{"compound": "In/Y co-doped rocksalt AlN with 12.5% In and 12.5% Y on the cation sites", "system": "stress-free, one quasi-random Al36In6Y6N48 cell", "method": "LDA", "remark": "not checked against measurements", "a [Å]": 4.235}
{"compound": "perovskite SrZrO3 with 2 substitutional La_Sr and 1 V_Sr in 8 formula units", "system": "lowest arrangement found, stress-free, space group Pm, pseudocubic axes a ≤ b ≤ c", "method": "LDA", "remark": "not checked against measurements", "lattice constant a [Å]": 4.037, "cell parameter along the b axis [Å]": 4.038, "cell length c [Å]": 4.068, "formula unit volume Vfu [Å^3]": 66.31, "mean octahedron–anion–octahedron bond angle [°]": 154.1, "max. cell-angle deviation from 90° [°]": 0.6}
{"compound": "layered hexagonal (held flat) BeO with Zn on 16.7% of the cation sites", "system": "stress-free, one quasi-random Be40Zn8O48 cell", "method": "r²SCAN", "remark": "not checked against measurements", "a [Å]": 2.782, "c-axis length [Å]": 5.321}
{"compound": "perovskite-phase GdScO3", "system": "(111) film at 0% biaxial strain, space group P21/c, pseudocubic axes a ≤ b ≤ c", "method": "PBEsol", "remark": "not checked against measurements; functionals give different space groups", "lattice constant a [Å]": 3.907, "cell parameter along the b axis [Å]": 3.975, "cell length c [Å]": 3.975, "formula unit volume Vfu [Å^3]": 61.72, "mean octahedron–anion–octahedron bond angle [°]": 141.2, "max. cell-angle deviation from 90° [°]": 1.0}
{"compound": "Ge- and Ce-codoped o-Hf0.5Zr0.5O2 (Pca2₁), Ge at 3.12% and Ce at 3.12% of the cation sublattice", "system": "stress-free, one quasi-random Hf15Zr15GeCeO64 cell", "method": "HSE06", "remark": "not checked against measurements", "a [Å]": 5.278, "unit-cell edge b [Å]": 5.047, "c-axis length [Å]": 5.079}
{"compound": "AlN:Ti,C (layered hexagonal, planarity enforced, Ti = 2.08% of cations, C = 2.08% of anions)", "system": "stress-free, one quasi-random Al47TiCN47 cell", "method": "r2SCAN+rVV10", "remark": "not checked against measurements", "a [Å]": 3.296, "c-axis length [Å]": 4.145}
{"compound": "perovskite-phase KTaO3", "system": "(110) film at +2% biaxial strain, space group Cmm2, pseudocubic axes a ≤ b", "method": "r2SCAN+rVV10", "remark": "not checked against measurements", "lattice constant a [Å]": 3.996, "cell parameter along the b axis [Å]": 3.996, "cell length c [Å]": 4.062, "formula unit volume Vfu [Å^3]": 64.81, "mean octahedron–anion–octahedron bond angle [°]": 176.1, "max. cell-angle deviation from 90° [°]": 1.9}
{"compound": "polar orthorhombic (Pca21) Hf0.5Zr0.5O2 with C on 1.56% of the anion sites and compensating vacancies on 1.56% of the O sites", "system": "stress-free, one quasi-random Hf16Zr16CO62 cell", "method": "PBEsol", "remark": "not checked against measurements", "a [Å]": 5.221, "unit-cell edge b [Å]": 5.053, "c-axis length [Å]": 5.078}